Calculated properties

hexagonal BN, defect pair of a boron-site vacancy and beryllium replacing boron, at the measured lattice, charge -1, spin 1/2, about C1 symmetry, nucleus: B with 3 N at 1.39 to 1.44 Å, 1.41 Å from the atom with the most spin
functional: r2SCAN on HSE06 geometries
remark: in a test radical the isotropic part was over 25% off the all-electron value
a_iso(¹¹B): -17.9 MHz
dipolar hyperfine coupling T of ¹¹B (A∥ = a_iso + 2T): 5.57 MHz

HfZrO4 (Pc), defect pair of tantalum replacing hafnium and scandium replacing hafnium, spin-1/2 center of approximate C1 symmetry in the -1 charge state, polar o-phase, Hf and Zr ordered on alternate (001) planes
functional: DD-PBE0 on HSE06 geometries
spin population summed over all Hf atoms: 0.01 electrons
spin population summed over all O atoms: 0.23 electrons
spin population summed over all Sc atoms: 0.00 electrons
spin population summed over all Ta atoms: 0.68 electrons
spin population summed over all Zr atoms: 0.08 electrons

a-InZnO (In:Zn = 1:5), Zn atom (bonded to 4 O at 1.98 to 2.00 Å), non-defective cell, melt-quench realization 3
functional: HSE06 on r2SCAN geometries
remark: such values missed their lab check; a learned potential made the glass; the sign means little, as η is near 1
C_Q (e²qQ/h) of ⁶⁷Zn: 6.6 MHz

HfO2 (polar orthorhombic, No. 29) doped with Sr and Ta on 3.12% and 6.25% of the cation sites respectively, zero stress, single Hf29Ta2SrO64 SQS cell, homogeneous polarization switching with polar and spacer layers interchanged
functional: PBEsol
remark: not checked against measurements
relative energy of the reversed state (initial state = 0, dopants not redistributed): -0.2 meV per formula unit
½ΔP on switching, c-axis component: 54.1 μC cm⁻²

amorphous 2:3:1 indium-gallium-zinc oxide, Ga atom (bonded to 5 O; 2.57 Å from the defect) at an O vacancy (charge +2; the missing O was bonded to 2 In and 2 Ga; nearest metals Ga at 2.4 Å, In at 2.5 Å, Ga at 2.6 Å, In at 2.9 Å and In at 3.6 Å)
functional: HSE06 on r2SCAN geometries
remark: such values missed their lab check; a learned potential made the glass
NQCC C_Q for Ga-71: 24.1 MHz

silanol-terminated SiO2 (α-cristobalite, (101) face) with 4.9 single ≡Si–OH sites per nm², C atom (in C12H21O5Ti; bonded to O and 3 C; one of 2 alike) of the adsorbed product of the step O-Ti(C5Me5)(OMe)2* + O3 → O-Ti(OMe)2(C5Me5O3)* (earlier: Ti(C5Me5)(OMe)3 binds at O-H and loses OMe as MeOH), areal coverage of 0.61 per square nanometer
functional: r2SCAN+rVV10
remark: the product may have lower forms
carbon–oxygen bond length: 1.46 angstrom
shortest C-C bond distance: 1.51 angstrom
longest C-C bond distance: 1.58 angstrom
height above the topmost non-hydrogen atom of the adsorbate-free surface: 2.6 angstrom

dissociation of adsorbed SiH4 to adsorbed SiH3 and H on Mo(110) with 1.7 preadsorbed acetylacetonate ligands per nm², 1.75 nm² cell, acac: acetylacetonate
functional: harmonic transition-state theory on r2SCAN+rVV10//rev-vdW-DF2
remark: the same calculation in rev-vdW-DF2 missed its lab check on clean surfaces' barriers; the search may have missed a lower arrangement of the layer; no saddle, as the path falls straight to the products
log10 γ (reaction probability per gas-phase collision with the surface, no blocking by the layer, 300 °C): 0.0

16-formula-unit anatase TiO2 cell containing 1 substitutional Nd_Ti and 1 interstitial H_i, minimum-energy configuration found, unstressed, SG Pm, ideal anatase axes a ≤ b, single-domain, T = 0 K, clamped strain
functional: PBEsol
remark: the same calculation in r2SCAN+rVV10 missed its lab check
average static dielectric constant: 45.2
a-axis static dielectric constant: 50.6
static dielectric constant along b: 57.8
static εr along c: 27.4

precursor complex for gas-phase protolysis, Ta(N(CH3)2)5 + N2H4 → Ta(N(CH3)2)4(NH2NH) + HN(CH3)2, in the singlet electronic state
functional: ωB97X-D3(BJ)
r(H–N) for the bond made in the reaction: 2.37 angstrom
H-N Mayer bond order (bond formed by the reaction): 0.00

gaseous Al(dmpd)Cl2, dmpd: 2,4-dimethylpentadienyl
functional: ωB97X-D3(BJ)
permanent dipole moment: 5.50 D

amorphous In-Ga oxide (In:Ga = 1:5), O atom (bonded to 3 Ga; 2.85 Å from the defect) at interstitial H (charge +1; as a hydroxyl; nearest metals Ga at 2.3 Å, Ga at 2.5 Å, Ga at 2.6 Å, Ga at 3.0 Å and Ga at 3.2 Å)
functional: r²SCAN
remark: such values missed their lab check; a learned potential made the glass
¹⁷O quadrupole coupling C_Q (eQV_zz/h): 5.49 MHz
η (EFG): 0.65

thermal ALD of Ru on Ru(0001) from Ru(chd)(CO)3, then (CH3)3CNH2, doses: 10 Pa for 2 s then 100 Pa for 10 s, with 5 s purges, chd: 1,3-cyclohexadiene
functional: a mean-field microkinetic model on r2SCAN+rVV10//rev-vdW-DF2 (worse than guessing on published processes)
remark: this model missed its lab check; the model has no sink for the precursor's carbon, so any that stays limits growth; no growth of Ru, with solid C favoured; that may be false, as this functional puts deposition too far uphill; a gap in growth may be false, as a full layer can jam in the model
net Ru gain per ALD cycle at a substrate temperature of 400 °C: 0.00 atoms/nm²